{"compound": "orthorhombic Nb2NiSi2", "space_group": "Immm, No. 71", "method": "r2SCAN", "states at the Fermi level [per eV per atom]": 0.24}